Calculated properties

According to GGA-PBE, the yttrium scandium aluminum nitride YScAlN3 (I4mm, no. 107) (at p = 12 GPa) has a calculated band-gap energy of 0.26 eV. At the MACE-MPA-0 (machine-learned potential) level, the yttrium scandium aluminum phosphide YSc2Al2P5 (R3m, no. 160) shows an average volume per atom of 18.4 Å^3/atom.